First-principles data

Formula & Space group & System & Functional & Remark & Result \\
\hline
TaPd$_{5}$Al$_{4}$ & No. 123 & - & vdW-DF2 & doubtful: it includes the strain energy of another functional's geometry & ΔH$_{f}$ -0.59 eV/atom \\
Ca$_{5}$InGa$_{2}$ & No. 140 & - & HSE12s & - & electronic DOS in a window of about ±0.4 eV centered on the Fermi energy 0.573 states/eV per atom \\
Ni$_{3}$AgAl$_{4}$ & No. 123 & neutral antisite Al on the Ag sublattice (Al$_{Ag}$), 32-atom cell & BEEF-vdW & - & electronic DOS in a window of about ±0.4 eV centered on the Fermi energy 0.318 states/eV per atom \\
SrMgPdSi$_{2}$ & No. 119 & neutral antisite Pd on the Si sublattice (Pd$_{Si}$), 25-atom cell, from the pure elements & r²SCAN & - & E$_{f}$ 0.12 eV \\
CaPd$_{2}$SiP & No. 107 & neutral vacancy on the Si sublattice (V$_{Si}$), 25-atom cell, from the pure elements & r²SCAN & - & E$_{f}$ 1.83 eV \\
LaFe & No. 166 & - & r²SCAN & doubtful: it relaxed to a cell whose proportions differ from the given one's by over 8% & electronic DOS in a window of about ±0.2 eV centered on the Fermi energy 1.048 states/eV per atom; Fermi-surface average of v$_{F}$ 2.290 10⁵ m/s; spin polarization near E$_{F}$ -36.25 %; isotropic shear modulus μ (Hill approximation) 10.94 GPa; Hill-averaged Young's modulus 27.59 GPa; c$_{11}$ 45.15 GPa \\
TiIr & - & (010) film, about 8 Å thick ({110} on the underlying tetragonal axes), with Co for the outermost Ir & r²SCAN & - & electronic DOS in a window of about ±0.2 eV centered on the Fermi energy 0.963 states/eV per atom \\
Au$_{3}$Zn$_{13}$ & No. 38 & neutral vacancy on the Zn sublattice (V$_{Zn}$) (site 3 of 7), 32-atom cell & HSE06 & doubtful & electronic DOS in a window of about ±0.4 eV centered on the Fermi energy 0.207 states/eV per atom \\